Simulation summary

bare NiSi(010), in the setting Pnma, whose b is the shortest axis, surface Si atom (bonded to 4 Ni and Si, and to Cl of the adsorbate; 0.1 Å above the adsorbate-free surface's top heavy atom) beside reacted HCl (split into Cl (on Si) and H (on Si)), coverage 0.89 per nm² | RPBE ΔSCF on r2SCAN+rVV10 geometries (remark: its lab check passed, but had no case like this; the thin slab distorts; the surface is metastable, as it has a lower form; other products may be lower) | core-level Si 2p3/2 binding energy (from the Fermi level, calibrated to one measured line): 99.89 eV | core-level Si 2p3/2 binding-energy shift (relative to the substrate's own line): 0.22 eV
NH2/NH-terminated β-Si3N4(0001) with 6.0 NH2 nm⁻² and 6.0 NH nm⁻², Si atom (in H7HfIN3Si; bonded to 2 H, N and I) of the adsorbed product of the step Hf-N-H* + SiH2I2 → Hf-N-SiH2I* + HI (earlier: HfCl4 binds at N-H and loses Cl as HCl, then NH3 replaces the grafted group's Cl with NH2, releasing HCl (three times)), adsorption density 0.67 nm⁻² | HSE06 ΔSCF on r2SCAN+rVV10 geometries (remark: its lab check passed, but had no case like this; the product may have lower forms) | core-level Si 2p3/2 binding energy (from the vacuum level of the adsorbate-free surface, calibrated to one measured line): 105.06 eV | core-level Si 2p3/2 binding-energy shift (relative to the substrate's own line): 0.38 eV
amorphous SiO2 surface with OH at an areal density of 4.1 nm⁻², surface Si atom (bonded to 4 O, and to N of the adsorbate; 1.5 Å below the adsorbate-free surface's top heavy atom) beside intact adsorbed Al(NMe2)3, adsorption density 0.69 nm⁻² | PBEsol ΔSCF on r2SCAN+rVV10 geometries (remark: its lab check passed, but had no case like this; one small patch, and a learned potential made the glass; the surface is metastable, as it has a lower form; at best metastable, as a reacted form is lower) | core-level Si 2p3/2 binding energy (from the vacuum level of the adsorbate-free surface, calibrated to one measured line): 108.38 eV | core-level Si 2p3/2 binding-energy shift (relative to the substrate's own line): -0.21 eV
(111)-oriented CoSi2 with a bare surface ending in the atomic planes Si, Co, Si, surface Si atom (bonded to 3 Co and Si, and to S of the adsorbate; 0.1 Å above the adsorbate-free surface's top heavy atom; one of 2 alike) beside reacted COS (split into CO (on Co) and S (on Co and Si)), adsorption density 0.91 nm⁻² | r2SCAN ΔSCF on r2SCAN+rVV10 geometries (remark: its lab check passed, but had no case like this; other products may be lower) | core-level Si 2p3/2 binding energy (from the Fermi level, calibrated to one measured line): 99.14 eV | core-level Si 2p3/2 binding-energy shift (relative to the substrate's own line): -0.25 eV | initial-state part of the Si 2p3/2 shift (relative to the substrate's own line): -0.05 eV | final-state (screening) part of the Si 2p3/2 shift (relative to the substrate's own line): -0.20 eV
amorphous Al2O3 with 7.2 OH per nm², Si atom (in C3H9Si; bonded to 3 C, and to O of the surface) of reacted SiMe3Cl (split into C3H9Si (on O) and Cl (with no bond to the surface)), coverage 0.90 per nm² | HSE06 ΔSCF on r2SCAN+rVV10 geometries (remark: its lab check passed, but had no case like this; one small patch, and a learned potential made the glass; the surface is metastable, as it has a lower form; other products may be lower) | core-level Si 2p3/2 binding energy (from the vacuum level of the adsorbate-free surface, calibrated to one measured line): 105.70 eV
Ru(0001) with a quarter monolayer of atomic oxygen adsorbed at hcp hollows in a (2×2) arrangement, Si atom (bonded to F and 3 C) of intact adsorbed SiMe3F, adsorption density 0.99 nm⁻² | PBEsol ΔSCF on r2SCAN+rVV10 geometries (remark: its lab check passed, but had no case like this; the hole is probably overscreened in this small cell) | core-level Si 2p3/2 binding energy (from the Fermi level, calibrated to one measured line): 101.45 eV
clean m-HfO2(-111), Si atom (bonded to 3 C and Cl) of intact adsorbed SiMe3Cl, adsorption density 0.76 nm⁻² | PBEsol ΔSCF on r2SCAN+rVV10 geometries (remark: its lab check passed, but had no case like this; at best metastable, as a reacted form is lower) | core-level Si 2p3/2 binding energy (from the vacuum level of the adsorbate-free surface, calibrated to one measured line): 106.77 eV
bare Si(100), with buckled dimers (p(2×2)), surface Si atom (bonded to 3 Si, and to P of the adsorbate; 0.5 Å below the adsorbate-free surface's top heavy atom) beside intact adsorbed PCl3, coverage 0.85 per nm² | HSE06 ΔSCF on r2SCAN+rVV10 geometries (remark: its lab check passed, but had no case like this; at best metastable, as a reacted form is lower) | core-level Si 2p3/2 binding energy (from the vacuum level of the adsorbate-free surface, calibrated to one measured line): 104.95 eV | core-level Si 2p3/2 binding-energy shift (relative to the substrate's own line): 0.65 eV
pristine Rh(111), Si atom (in CH3Cl2Si; bonded to C and 2 Cl, and to Rh of the surface) of reacted SiMeCl3 (split into CH3Cl2Si (on Rh) and Cl (on Rh)), adsorption density 1.01 nm⁻² | r2SCAN ΔSCF on r2SCAN+rVV10 geometries (remark: its lab check passed, but had no case like this; other products may be lower) | core-level Si 2p3/2 binding energy (from the Fermi level, calibrated to one measured line): 100.89 eV
gaseous neopentasilane (Si5H12), Si atom (bonded to 3 H and Si; one of 4 alike), molecule in isolation | RPBE ΔSCF on r2SCAN+rVV10 geometries | core-level Si 2p3/2 binding energy (from the vacuum level, calibrated to one measured line): 106.25 eV | core-level Si 2p3/2 binding-energy shift (relative to Si bonded to 4 H in gaseous SiH4): -0.85 eV
amorphous InGaZnO4 with 6.9 OH per nm², Si atom (in a molecule with no bond to the surface; bonded to N and 3 C) of intact adsorbed SiMe3(NMe2), coverage 0.86 per nm² | PBEsol ΔSCF on r2SCAN+rVV10 geometries (remark: its lab check passed, but had no case like this; one small patch, and a learned potential made the glass; the surface is metastable, as it has a lower form) | core-level Si 2p3/2 binding energy (from the vacuum level of the adsorbate-free surface, calibrated to one measured line): 105.33 eV
Si0.5Ge0.5(100)-(2×1), with one H on each dimer atom, surface Si atom (bonded to Si and 2 Ge, and to O of the adsorbate; 0.1 Å below the adsorbate-free surface's top heavy atom) beside reacted acetic acid (turned into C2H5O2 (with H from the slab, on Si)), coverage 0.82 per nm² | PBEsol ΔSCF on r2SCAN+rVV10 geometries (remark: one random arrangement of the alloy; other products may be lower) | core-level Si 2p3/2 binding energy (from the vacuum level of the adsorbate-free surface, calibrated to one measured line): 104.82 eV | core-level Si 2p3/2 binding-energy shift (relative to the substrate's own line): 0.73 eV
clean bixbyite In2O3(111) surface, Si atom (in C3H9Si; bonded to 3 C, and to O of the surface) of reacted SiMe3Cl (split into C3H9Si (on O) and Cl (on In)), adsorption density 0.56 nm⁻² | r2SCAN ΔSCF on r2SCAN+rVV10 geometries (remark: its lab check passed, but had no case like this; other products may be lower) | core-level Si 2p3/2 binding energy (from the vacuum level of the adsorbate-free surface, calibrated to one measured line): 105.49 eV
hydrogen-terminated 4H-SiC(0001) with a single Si–H bond on every outermost Si atom, surface Si atom (bonded to 3 C, and to O of the adsorbate; level with the adsorbate-free surface's top heavy atom) beside reacted N2O (split into N2 (with no bond to the surface) and OH (with H from the slab, on Si)), adsorption density 1.02 nm⁻² | PBEsol ΔSCF on r2SCAN+rVV10 geometries (remark: other products may be lower) | core-level Si 2p3/2 binding energy (from the vacuum level of the adsorbate-free surface, calibrated to one measured line): 105.90 eV | core-level Si 2p3/2 binding-energy shift (relative to the substrate's own line): 0.32 eV
gaseous dibromosilane (SiH2Br2), Si atom (bonded to 2 H and 2 Br), molecule in isolation | RPBE ΔSCF on r2SCAN+rVV10 geometries | core-level Si 2p3/2 binding energy (from the vacuum level, calibrated to one measured line): 108.35 eV | core-level Si 2p3/2 binding-energy shift (relative to Si bonded to 4 H in gaseous SiH4): 1.25 eV
clean C54-TiSi2(001), surface Si atom (bonded to 4 Ti and 3 Si, and to Zn of the adsorbate; level with the adsorbate-free surface's top heavy atom; one of 2 alike) beside intact adsorbed ZnEt2, adsorption density 0.64 nm⁻² | r2SCAN ΔSCF on r2SCAN+rVV10 geometries (remark: its lab check passed, but had no case like this; the thin slab distorts; the surface is metastable, as it has a lower form) | core-level Si 2p3/2 binding energy (from the Fermi level, calibrated to one measured line): 98.96 eV | core-level Si 2p3/2 binding-energy shift (relative to the substrate's own line): -0.01 eV | initial-state part of the Si 2p3/2 shift (relative to the substrate's own line): 0.10 eV | final-state (screening) part of the Si 2p3/2 shift (relative to the substrate's own line): -0.11 eV